{"compound": "Au₂F₂SSeSr₂", "space_group": "No. 99", "method": "EV93", "hole mass (harmonic mean over directions) [m_e]": 0.800}
{"compound": "BeInAlSe4", "space_group": "I-4", "method": "r2SCAN meta-GGA", "hole mass (harmonic mean over directions) [m_e]": 0.450, "shear modulus (Hill average) [GPa]": 26.95, "Young's modulus (Hill average) [GPa]": 67.80, "elastic constant C11 [GPa]": 68.94, "elastic constant C12 [GPa]": 32.73, "elastic constant C13 [GPa]": 36.87}
{"compound": "NaTlIn2Cl4", "space_group": "P2/m", "method": "r2SCAN meta-GGA", "remark": "doubtful", "hole mass (harmonic mean over directions) [m_e]": 0.391}
{"compound": "Li₂P₂PbSr", "space_group": "No. 164", "method": "r2SCAN meta-GGA", "hole mass (harmonic mean over directions) [m_e]": 0.233, "median energy of the optical transitions [eV]": 2.816}
{"compound": "S₆Sc₃Y", "space_group": "No. 8", "method": "rVV10", "hole mass (harmonic mean over directions) [m_e]": 0.960, "shear modulus (Hill average) [GPa]": 17.05, "Young's modulus (Hill average) [GPa]": 44.76, "highest zone-centre vibration of the computed cell [cm⁻¹]": 337.2, "energy of mixing from Sc2S3 and Y2S3 in the P-3m1 structure [meV/atom]": 14.07, "Poisson's ratio (Hill average)": 0.312}
{"compound": "Mg2Cd3Se2S3", "space_group": "Cm", "method": "r2SCAN meta-GGA", "hole mass (harmonic mean over directions) [m_e]": 0.505, "shear modulus (Hill average) [GPa]": 17.53, "Young's modulus (Hill average) [GPa]": 47.62, "highest zone-centre vibration of the computed cell [cm⁻¹]": 341.4, "energy of mixing from Mg2Cd3Se5 and Mg2Cd3S5 in the Cm structure [meV/atom]": 3.222, "Poisson's ratio (Hill average)": 0.358}
{"compound": "CsKPRb", "space_group": "No. 216", "method": "r2SCAN meta-GGA", "hole mass (harmonic mean over directions) [m_e]": 0.980}
{"compound": "GaScAl2N4", "space_group": "Cm", "method": "rVV10", "hole mass (harmonic mean over directions) [m_e]": 0.674}
{"compound": "Na6H4IBr", "space_group": "C2/m", "method": "r2SCAN meta-GGA", "hole mass (harmonic mean over directions) [m_e]": 0.714}
{"compound": "H₄La₄S₂SeTe", "space_group": "No. 12", "method": "DFT-LDA", "hole mass (harmonic mean over directions) [m_e]": 0.745}
{"compound": "BaSI", "space_group": "Immm", "method": "r2SCAN meta-GGA", "remark": "doubtful", "hole mass (harmonic mean over directions) [m_e]": 3.658}
{"compound": "Mg2GeO4", "space_group": "Imma", "method": "DFT (PBEsol)", "remark": "doubtful", "hole mass (harmonic mean over directions) [m_e]": 3.081}
{"compound": "BaPdO3", "space_group": "P63/mmc", "method": "LAK", "remark": "doubtful", "hole mass (harmonic mean over directions) [m_e]": 2.823}
{"compound": "Hg3PbS4", "space_group": "P-43m", "method": "DFT-LDA", "hole mass (harmonic mean over directions) [m_e]": 1.311, "shear modulus (Hill average) [GPa]": 5.17, "Young's modulus (Hill average) [GPa]": 15.09, "highest zone-centre vibration of the computed cell [cm⁻¹]": 288.4, "Poisson's ratio (Hill average)": 0.459, "longitudinal speed of sound in a polycrystal [km/s]": 3.083}
{"compound": "O₅SbTa", "space_group": "No. 129", "method": "rMS-RPBEl", "remark": "doubtful", "hole mass (harmonic mean over directions) [m_e]": 2.288}
{"compound": "Pb3Zn2STe4", "space_group": "Cm", "method": "r2SCAN meta-GGA", "hole mass (harmonic mean over directions) [m_e]": 0.677}
{"compound": "K₄Sb₂Zn", "space_group": "No. 166", "method": "r2SCAN meta-GGA", "remark": "doubtful", "hole mass (harmonic mean over directions) [m_e]": 1.747}
{"compound": "Br₂Cl₂HgNa₂", "space_group": "No. 65", "method": "BEEF-vdW", "remark": "doubtful", "hole mass (harmonic mean over directions) [m_e]": 1.192}
{"compound": "HfMgO₆Y₂", "space_group": "No. 146", "method": "vdW-DF2", "remark": "doubtful", "hole mass (harmonic mean over directions) [m_e]": 3.032}
{"compound": "As₄PbRb₄Sn", "space_group": "No. 23", "method": "optB88-vdW", "hole mass (harmonic mean over directions) [m_e]": 1.069, "highest zone-centre vibration of the computed cell [cm⁻¹]": 195.0, "energy of mixing from Rb2SnAs2 and Rb2PbAs2 in the Ibam structure [meV/atom]": 0.566}
{"compound": "H₄La₂S", "space_group": "No. 166", "method": "TM", "hole mass (harmonic mean over directions) [m_e]": 0.354}
{"compound": "KRb3Sr4BiAs3", "space_group": "I4mm", "method": "r²SCAN+SOC", "remark": "doubtful", "hole mass (harmonic mean over directions) [m_e]": 1.408}
{"compound": "Al₃Ga₃S₃Se₂Te", "space_group": "No. 157", "method": "r²SCAN+D3(BJ)", "hole mass (harmonic mean over directions) [m_e]": 0.514, "highest zone-centre vibration of the computed cell [cm⁻¹]": 427.2, "energy of mixing from GaAlTeS and GaAlSeS in the P3m1 structure [meV/atom]": -1.438}
{"compound": "Cs2NaScH6", "space_group": "Fm-3m", "method": "r²SCAN+D3(BJ)", "hole mass (harmonic mean over directions) [m_e]": 1.182}